Computed values

Calculations on the aqueous cleavage of the Si-N bond of Si(NH2)F2-NHSiH3 (a cluster model of silicon nitride) by water (helped by NH3) (3 further explicit waters, etchant at 1 mol/L, associative path) with ωB97M-V/SMD//B3LYP-D4 (remark: this method missed its lab check) yield an electronic energy of INT3 (adduct) relative to the separated reactants of -81.1 kJ/mol, a relative electronic energy of the H-transfer transition state TS4 (separated reactants as zero) of -78.6 kJ/mol, an electronic energy change from the separate reactants to the fourth intermediate (adduct) of -92.3 kJ/mol, a H-transfer TS5 electronic energy relative to the reactant asymptote of -79.5 kJ/mol, an electronic energy of INT5 (adduct) relative to the isolated reactants of -111.1 kJ/mol and a relative electronic energy of TS6 (Si-N breaking) vs. separated reactants of -93.3 kJ/mol.

Calculations on the aqueous-phase reaction SiF₃-OSi(OH)₃ + H2O (+ CH3COOH) breaking the Si-O bond (cluster model of SiO₂) (3 further explicit waters, etchant at 1 mol/L, associative path) with ωB97M-V/SMD//B3LYP-D4 (remark: this method missed its lab check) yield an electronic energy of INT3 (adduct) relative to the separated reactants of -51.9 kJ/mol, a ΔEel(separated reactants → TS4, Si–O scission) of -37.6 kJ/mol and an electronic energy of the post-reactive complex measured from the reactants at infinite separation of -45.1 kJ/mol.

With ωB97M-V/SMD//B3LYP-D4, we obtain for cleavage of SiH₂(NH₂)-SiH₃ at its Si-Si bond by the HF₂⁻ anion in water, as a cluster model for silicon-rich nitride (3 further explicit waters, etchant at 1 mol/L, associative path) (remark: this method missed its lab check) a ΔE(INT3) from separated reactants, cleaved bond and new group on the center of -74.7 kJ/mol, a relative electronic energy of the H-transfer transition state TS4 (separated reactants as zero) of -39.3 kJ/mol and an electronic energy of the post-reactive complex measured from the reactants at infinite separation of -192.6 kJ/mol.

With ωB97M-V/SMD//B3LYP-D4, we obtain for Si–O bond cleavage in Si(OSiH₃)₃-OH (a cluster model of SiO₂) by NH₃ in aqueous solution (3 further explicit waters, etchant at 1 mol/L, associative path) (remark: this method missed its lab check; a structure keeps a stray imaginary mode) an electronic energy of INT3 (adduct) relative to the separated reactants of 22.3 kJ/mol.

Calculations on the attack of two HF molecules in water that cleaves the Si–O bond of Si(OH)F₂-OSi(OH)₃ (a molecular model of SiO₂) (3 further explicit waters, etchant at 1 mol/L, its parts already together, associative path) with ωB97M-V/SMD//B3LYP-D4 (remark: this method missed its lab check) yield an electronic energy of INT3 (adduct) relative to the separated reactants of -93.4 kJ/mol, a relative electronic energy of the H-transfer transition state TS4 (separated reactants as zero) of -88.5 kJ/mol, an electronic energy change from the separate reactants to the fourth intermediate (adduct) of -97.7 kJ/mol, a ΔEel(TS5, Si–O cleavage) vs. separated reactants of -71.0 kJ/mol and an electronic energy of the post-reactive complex measured from the reactants at infinite separation of -82.1 kJ/mol.

With ωB97M-V/SMD//B3LYP-D4, we obtain for the hydrolysis of the Si-Si bond in SiF₃-SiH(SiH₃)₂ (a cluster model of silicon) in aqueous solution (3 further explicit waters, in pure water, associative path) (remark: this method missed its lab check) an electronic energy of INT3 (adduct) relative to the separated reactants of -45.2 kJ/mol, an electronic energy of the fourth transition state relative to the separated reactants (Si-Si breaks and 2 H transfers) of 28.9 kJ/mol and an electronic energy of the post-reactive complex measured from the reactants at infinite separation of -133.3 kJ/mol.

With ωB97M-V/SMD//B3LYP-D4, we obtain for F⁻-mediated splitting of Si(OH)₃-N(CH₃)SiH₃ (SiCN model cluster) at its Si–N bond under aqueous conditions (3 further explicit waters, etchant at 1 mol/L, associative path) (remark: this method missed its lab check) an electronic energy of INT3 (adduct) relative to the separated reactants of -44.3 kJ/mol, a ΔEel(separated reactants → TS4, Si–N scission) of -40.0 kJ/mol and an electronic energy of the post-reactive complex measured from the reactants at infinite separation of -78.2 kJ/mol.